Relaxed structures from a DFT study of Ni(CH3C(O)CHC(CH2)O)(acac) adsorbed on Ni/Si-terminated NiSi(010) (axes b < a < c)

They can include metastable forms and reference structures, such as a clean host or a free molecule. Learned potentials proposed many of the starting structures, and made any amorphous part.

A slab (C10H13Ni61O4Si60), relaxed in rev-vdW-DF2 with the first 48 atoms held:
148
Lattice="15.2252 0 0 -4.7476 11.3801 0 0 0 25" pbc="T T F"
Ni 6.304 1.151 6
Ni 13.917 1.151 6
Ni 0.941 2.584 6
Ni 8.554 2.584 6
Si 3.21 2.788 6
Si 10.822 2.788 6
Si -1.292 3.429 6
Si 6.32 3.429 6
Ni 2.184 4.944 6
Ni 9.797 4.944 6
Ni 4.434 6.378 6
Ni 12.046 6.378 6
Si -0.91 6.582 6
Si 6.702 6.582 6
Si 2.2 7.222 6
Si 9.813 7.222 6
Ni -1.936 8.738 6
Ni 5.677 8.738 6
Ni 0.314 10.171 6
Ni 7.926 10.171 6
Si 2.582 10.375 6
Si 10.195 10.375 6
Si -1.92 11.015 6
Si 5.693 11.015 6
Si 4.785 0.365 7.682
Si 12.397 0.365 7.682
Si 0.283 1.005 7.682
Si 7.895 1.005 7.682
Ni 2.552 1.209 7.682
Ni 10.164 1.209 7.682
Ni 4.801 2.643 7.682
Ni 12.414 2.643 7.682
Si 0.665 4.158 7.682
Si 8.277 4.158 7.682
Si 3.775 4.798 7.682
Si 11.388 4.798 7.682
Ni -1.569 5.003 7.682
Ni 6.044 5.003 7.682
Ni 0.681 6.436 7.682
Ni 8.294 6.436 7.682
Si 4.157 7.952 7.682
Si 11.77 7.952 7.682
Si -0.345 8.592 7.682
Si 7.268 8.592 7.682
Ni 1.924 8.796 7.682
Ni 9.537 8.796 7.682
Ni -3.439 10.229 7.682
Ni 4.174 10.229 7.682
Si 3.1 2.88 9.22
Si 6.437 3.311 9.212
Si 6.581 6.694 9.215
Si 9.935 7.113 9.205
Si 10.056 10.493 9.214
Si -1.799 10.91 9.218
Ni 6.347 1.054 9.381
Ni 13.828 1.213 9.391
Ni 8.618 2.517 9.364
Ni 0.855 2.631 9.369
Si 10.892 2.718 9.428
Ni 9.856 4.856 9.366
Ni 2.114 4.982 9.39
Ni 12.107 6.301 9.396
Ni 4.343 6.426 9.416
Si -0.849 6.512 9.43
Si 2.142 7.254 9.393
Ni -1.876 8.652 9.397
Ni 5.593 8.779 9.39
Ni 0.366 10.1 9.367
Ni 7.81 10.22 9.413
Si 2.643 10.313 9.415
Si 5.608 11.057 9.415
Si -1.376 3.502 9.461
Ni 8.284 6.447 10.646
Ni 2.573 1.182 10.696
Ni 4.792 2.615 10.672
Ni 6.081 4.978 10.665
Ni 9.528 8.775 10.652
Ni -3.469 10.262 10.652
Si 0.322 0.955 10.925
Si 8.225 4.188 10.931
Si 3.846 4.69 10.912
Si 11.677 8.003 10.91
Si 4.708 0.327 10.992
Si 7.261 8.502 10.981
Ni 1.962 8.744 11.138
Si 12.416 0.338 11.225
Si 7.885 1.127 11.158
Ni 10.182 1.163 11.207
Si 0.715 4.155 11.183
Si 11.374 4.879 11.195
Ni 0.661 6.462 11.207
Si -0.338 8.662 11.202
Ni 4.138 10.274 11.201
Ni 12.35 2.657 11.263
Ni -1.534 4.97 11.313
Si 4.28 7.974 11.273
Ni 6.008 1.387 12.516
Ni 1.205 2.317 12.533
Ni 9.481 5.228 12.543
Ni 4.705 6.058 12.507
Ni -2.259 8.993 12.475
Ni 8.193 9.873 12.514
Ni 14.111 0.902 12.603
Si 3.545 2.588 12.634
Ni 8.257 2.788 12.645
Si 10.475 3.063 12.649
Si 6.107 3.721 12.627
Ni 2.413 4.64 12.588
Si 7.058 6.346 12.594
Ni 11.803 6.586 12.6
Si 9.668 7.564 12.629
Si 10.502 10.229 12.603
Si 2.306 10.653 12.554
Si -2.082 11.298 12.633
Si -1.016 3.139 12.702
Si -1.152 6.872 12.749
Si 2.466 6.897 12.665
Ni 5.955 8.41 12.806
Ni 0.084 10.284 12.788
Si 5.916 10.742 12.799
Ni 3.939 9.7 13.704
O 2.029 7.645 14.181
O 10.736 0.201 14.328
C -0.255 6.995 14.51
C 0.804 8.015 14.532
H 0.162 5.998 14.716
O 5.223 8.609 14.795
C 0.554 9.35 14.92
H -1.062 7.236 15.216
O 2.807 10.191 15.197
H -0.452 9.532 15.303
C 1.555 10.28 15.391
H 12.767 1.495 15.462
C 6.596 11.297 15.468
H 7.062 6.893 15.727
C 6.124 8.799 15.687
H 6.316 0.978 15.883
C 6.723 10.043 16.035
C 11.948 1.125 16.106
C 5.844 0.053 16.246
H 4.754 0.171 16.241
H 11.199 1.931 16.152
C 6.538 7.562 16.433
H 5.645 7.02 16.777
H 7.35 10.01 16.926
H 12.339 0.92 17.109
H 7.202 7.775 17.278
H 1.438 11.27 17.281

A slab (C10H13Ni61O4Si60), relaxed in rev-vdW-DF2 with the first 48 atoms held:
148
Lattice="15.2252 0 0 -4.7476 11.3801 0 0 0 25" pbc="T T F"
Ni 6.304 1.151 6
Ni 13.917 1.151 6
Ni 0.941 2.584 6
Ni 8.554 2.584 6
Si 3.21 2.788 6
Si 10.822 2.788 6
Si -1.292 3.429 6
Si 6.32 3.429 6
Ni 2.184 4.944 6
Ni 9.797 4.944 6
Ni 4.434 6.378 6
Ni 12.046 6.378 6
Si -0.91 6.582 6
Si 6.702 6.582 6
Si 2.2 7.222 6
Si 9.813 7.222 6
Ni -1.936 8.738 6
Ni 5.677 8.738 6
Ni 0.314 10.171 6
Ni 7.926 10.171 6
Si 2.582 10.375 6
Si 10.195 10.375 6
Si -1.92 11.015 6
Si 5.693 11.015 6
Si 4.785 0.365 7.682
Si 12.397 0.365 7.682
Si 0.283 1.005 7.682
Si 7.895 1.005 7.682
Ni 2.552 1.209 7.682
Ni 10.164 1.209 7.682
Ni 4.801 2.643 7.682
Ni 12.414 2.643 7.682
Si 0.665 4.158 7.682
Si 8.277 4.158 7.682
Si 3.775 4.798 7.682
Si 11.388 4.798 7.682
Ni -1.569 5.003 7.682
Ni 6.044 5.003 7.682
Ni 0.681 6.436 7.682
Ni 8.294 6.436 7.682
Si 4.157 7.952 7.682
Si 11.77 7.952 7.682
Si -0.345 8.592 7.682
Si 7.268 8.592 7.682
Ni 1.924 8.796 7.682
Ni 9.537 8.796 7.682
Ni -3.439 10.229 7.682
Ni 4.174 10.229 7.682
Si 3.103 2.878 9.219
Si 6.436 3.31 9.211
Si 6.587 6.704 9.224
Si 9.922 7.152 9.236
Si 10.049 10.47 9.214
Si -1.792 10.908 9.209
Ni 6.341 1.053 9.376
Ni 13.827 1.195 9.404
Ni 8.62 2.52 9.362
Ni 0.859 2.626 9.368
Si 10.897 2.721 9.431
Ni 9.862 4.871 9.369
Ni 2.116 4.979 9.388
Ni 12.097 6.315 9.397
Ni 4.348 6.427 9.419
Si -0.853 6.508 9.429
Si 2.14 7.252 9.391
Ni -1.874 8.647 9.395
Ni 5.599 8.78 9.402
Ni 0.363 10.095 9.368
Ni 7.813 10.206 9.399
Si 2.631 10.312 9.396
Si 5.615 11.055 9.414
Si -1.376 3.488 9.46
Ni 8.288 6.458 10.65
Ni -3.458 10.252 10.622
Ni 2.581 1.176 10.695
Ni 4.792 2.616 10.679
Ni 6.078 4.977 10.666
Ni 9.526 8.808 10.757
Si 0.336 0.941 10.913
Si 8.23 4.19 10.923
Si 3.841 4.689 10.915
Si 11.692 8 10.931
Si 4.712 0.324 10.992
Si 7.289 8.561 11.026
Si 7.87 1.121 11.149
Ni 1.955 8.741 11.137
Ni 10.16 1.169 11.2
Si 0.725 4.155 11.178
Si 11.387 4.859 11.187
Ni 0.659 6.461 11.207
Si -0.345 8.664 11.207
Ni 4.107 10.256 11.172
Si 12.412 0.245 11.267
Ni 12.359 2.619 11.264
Ni -1.527 4.967 11.305
Si 4.283 7.968 11.271
Ni 6.011 1.378 12.519
Ni 1.207 2.306 12.528
Ni 9.494 5.207 12.537
Ni 4.694 6.068 12.504
Si 7.025 6.326 12.537
Ni -2.264 9.013 12.496
Ni 14.125 0.875 12.578
Si 3.545 2.59 12.641
Ni 8.274 2.775 12.631
Si 6.126 3.705 12.621
Ni 2.412 4.637 12.596
Ni 11.827 6.561 12.603
Si 10.59 10.234 12.605
Si 2.31 10.642 12.561
Si 10.495 3.044 12.653
Si -1.01 3.123 12.666
Si 2.46 6.898 12.661
Si 9.7 7.52 12.656
Si -2.062 11.317 12.653
Si -1.142 6.873 12.755
Ni 5.98 8.442 12.826
Ni 8.308 9.756 12.839
Ni 0.088 10.286 12.793
Si 5.8 10.837 12.769
Ni 3.988 9.783 13.732
O 2.038 7.657 14.173
O 11.029 0.153 14.315
C -0.243 7.004 14.515
C 0.816 8.023 14.537
H 0.173 6.007 14.723
O 5.402 8.753 14.857
C 0.572 9.355 14.939
C 7.671 9.677 14.948
C 7.402 11.056 14.857
H 13.046 1.626 15.025
C 6.669 8.617 15.047
H -1.049 7.245 15.222
O 2.829 10.177 15.216
H -0.434 9.538 15.324
H 8.614 9.426 15.441
C 1.577 10.281 15.406
H 6.421 6.532 15.511
H 8.136 7.074 15.492
C 12.977 0.685 15.587
H 6.225 1.002 15.745
C 7.106 7.356 15.748
H 13.985 0.307 15.801
C 5.877 0.077 16.233
H 4.788 0.122 16.356
H 12.476 0.908 16.547
H 7.059 7.543 16.836
H 6.362 0.028 17.22

A slab (C10H13Ni61O4Si60), relaxed in rev-vdW-DF2 with the first 48 atoms held:
148
Lattice="15.2252 0 0 -4.7476 11.3801 0 0 0 25" pbc="T T F"
Ni 6.304 1.151 6
Ni 13.917 1.151 6
Ni 0.941 2.584 6
Ni 8.554 2.584 6
Si 3.21 2.788 6
Si 10.822 2.788 6
Si -1.292 3.429 6
Si 6.32 3.429 6
Ni 2.184 4.944 6
Ni 9.797 4.944 6
Ni 4.434 6.378 6
Ni 12.046 6.378 6
Si -0.91 6.582 6
Si 6.702 6.582 6
Si 2.2 7.222 6
Si 9.813 7.222 6
Ni -1.936 8.738 6
Ni 5.677 8.738 6
Ni 0.314 10.171 6
Ni 7.926 10.171 6
Si 2.582 10.375 6
Si 10.195 10.375 6
Si -1.92 11.015 6
Si 5.693 11.015 6
Si 4.785 0.365 7.682
Si 12.397 0.365 7.682
Si 0.283 1.005 7.682
Si 7.895 1.005 7.682
Ni 2.552 1.209 7.682
Ni 10.164 1.209 7.682
Ni 4.801 2.643 7.682
Ni 12.414 2.643 7.682
Si 0.665 4.158 7.682
Si 8.277 4.158 7.682
Si 3.775 4.798 7.682
Si 11.388 4.798 7.682
Ni -1.569 5.003 7.682
Ni 6.044 5.003 7.682
Ni 0.681 6.436 7.682
Ni 8.294 6.436 7.682
Si 4.157 7.952 7.682
Si 11.77 7.952 7.682
Si -0.345 8.592 7.682
Si 7.268 8.592 7.682
Ni 1.924 8.796 7.682
Ni 9.537 8.796 7.682
Ni -3.439 10.229 7.682
Ni 4.174 10.229 7.682
Si 3.074 2.921 9.202
Si 6.457 3.314 9.209
Si 6.564 6.685 9.224
Si 9.925 7.102 9.208
Si 10.067 10.488 9.199
Si -1.789 10.895 9.186
Ni 6.379 1.049 9.4
Ni 13.836 1.211 9.397
Ni 8.623 2.504 9.399
Ni 0.839 2.656 9.425
Si -1.359 3.49 9.425
Ni 9.857 4.847 9.387
Ni 2.09 4.996 9.403
Ni 12.098 6.298 9.379
Ni 4.314 6.415 9.419
Si -0.859 6.517 9.408
Si 2.113 7.278 9.438
Ni -1.898 8.65 9.355
Ni 5.586 8.783 9.392
Ni 0.378 10.096 9.363
Ni 7.829 10.22 9.367
Si 2.645 10.291 9.418
Si 5.611 11.066 9.429
Si 10.906 2.707 9.457
Ni 2.59 1.184 10.612
Ni 4.787 2.65 10.61
Ni 9.543 8.782 10.641
Ni -3.451 10.236 10.628
Ni 6.032 4.968 10.665
Ni 8.271 6.446 10.667
Si 4.716 0.383 10.915
Si 0.347 0.917 10.896
Si 8.195 4.196 10.93
Si 11.676 7.986 10.907
Si 7.308 8.527 10.921
Si 3.755 4.689 11.003
Si 12.471 0.357 11.193
Si 7.868 1.019 11.226
Si 11.408 4.87 11.198
Ni -1.515 4.951 11.219
Ni 0.603 6.524 11.173
Si 4.149 7.912 11.221
Si -0.371 8.704 11.155
Ni 1.937 8.763 11.246
Ni 4.123 10.219 11.212
Ni 10.181 1.145 11.255
Ni 12.395 2.668 11.297
Si 0.865 4.232 11.344
Ni 5.946 1.4 12.527
Ni 1.273 2.224 12.483
Ni 9.507 5.194 12.513
Ni 4.676 6.082 12.523
Ni -2.27 9.008 12.5
Ni 8.234 9.874 12.525
Ni 14.161 0.876 12.594
Si 3.633 2.475 12.595
Ni 8.284 2.749 12.598
Si 6.16 3.737 12.62
Si 6.993 6.412 12.6
Ni 11.759 6.596 12.621
Si -1.231 6.883 12.612
Si 9.603 7.543 12.607
Ni 5.865 8.461 12.586
Si 10.555 10.203 12.615
Ni -0.024 10.367 12.64
Si 6.001 10.685 12.637
Si -2.164 11.342 12.612
Si 10.502 3.048 12.653
Si -0.961 3.143 12.704
Si 2.255 10.601 12.733
Ni 2.575 4.524 12.921
Si 2.42 6.952 12.86
Ni 0.488 5.83 13.597
O -1.123 3.892 14.267
O 2.525 7.787 14.384
H 3.859 9.932 14.62
C 2.782 10.137 14.573
O 1.613 4.476 14.691
C 1.974 8.927 14.795
O -0.073 6.71 15.24
H 2.496 10.975 15.22
C 0.695 8.993 15.334
H 12.539 2.055 15.431
C -1.019 3.374 15.493
C -0.209 7.921 15.604
H -2.265 8.433 15.62
C 1.457 3.715 15.696
H 0.393 9.973 15.71
H 3.149 2.442 15.757
H 12.163 3.683 16.005
C 12.918 2.881 16.059
C 0.177 3.284 16.164
C 2.701 3.237 16.383
H 3.436 4.051 16.439
C -1.468 8.242 16.364
H -1.776 7.374 16.96
H -1.371 9.132 16.999
H 13.02 2.533 17.093
H 0.154 2.799 17.14
H 2.502 2.825 17.379
